At the LAK on r2SCAN geometries level, an H atom (neighbours In at 1.73 Å (which has 4 O); nearest O at 2.42 and 2.49 Å) at interstitial H (charge -1; as H on metal; nearest metals In at 1.7 Å, Ga at 2.4 Å, In at 2.6 Å, In at 3.1 Å and In at 3.2 Å) in InGaZnO4 with an amorphous structure (remark: such values missed their lab check, which had only other elements; a learned potential made the glass; usually not the lowest form at this charge) shows a NQCC C_Q for ²H of 0.067 MHz and an electric-field-gradient (EFG) asymmetry η of 0.11.